Q: What does DD-r2SCANH with spin-orbit coupling give for CdAlSbS [Pca21, No. 29]?
A: The Eg^dir − Eg (DD-r2SCANH) is 0.00 eV.

Q: What does DD-r2SCANH with spin-orbit coupling give for Rb3AuGe4 [Pmmn]?
A: The Eg^dir − Eg (DD-r2SCANH) is 0.20 eV.